DFT results

| Compound | Symmetry | Theory | Ratio of absorption cross-section to particle volume for a small sphere suspended in water at wavelengths of 400 to 700 nm [μm²/μm³] | Ratio of absorption cross-section to particle volume for a small sphere suspended in water at wavelengths of 700 to 1350 nm [μm²/μm³] |
|---|---|---|---|---|
| YScMg<sub>2</sub>Pd<sub>4</sub> | R-3m, no. 166 | r²SCAN | 34 | 3.4 |
| Hf<sub>4</sub>Al<sub>3</sub>C<sub>6</sub> | P6<sub>3</sub>/mmc, no. 194 | r²SCAN | 11 | 8.5 |